Ruddlesden-Popper Sr5Ti4O13 with 4 Ca for Sr in 2 formula units, lowest arrangement found, stress-free, space group C2221; r²SCAN+rVV10 (remark: not checked against measurements); average Ca bond length: 2.445 Å; shortest Ca–X bond (X = any bonded atom): 2.245 Å; ECN of Ca: 6.8; maximum calcium offset with respect to its site in the ideal structure: 0.15 Å; average Sr bond length: 2.729 Å; shortest Sr–X bond (X = any bonded atom): 2.590 Å
rock-salt CaO with 1 Ba for Ca in 16 formula units, stress-free, space group Im-3m; r²SCAN+rVV10 (remark: not checked against measurements); average Ca bond length: 2.405 Å; shortest Ca–X bond (X = any bonded atom): 2.275 Å; ECN of Ca: 5.9; maximum calcium offset with respect to its site in the ideal structure: 0.04 Å; average Ba bond length: 2.558 Å; shortest Ba–X bond (X = any bonded atom): 2.558 Å
(Sr, Zr) co-substituted perovskite CaTiO<sub>3</sub> (4 Sr on Ca sites and 4 Zr on Ti sites per 8 formula units), single SQS, zero stress, space group P1; r²SCAN+rVV10 (remark: not checked against measurements); average Ca bond length: 2.458 Å; shortest Ca–X bond (X = any bonded atom): 2.294 Å; ECN of Ca: 6.7; maximum calcium offset with respect to its site in the ideal structure: 0.58 Å; average Sr bond length: 2.681 Å; shortest Sr–X bond (X = any bonded atom): 2.447 Å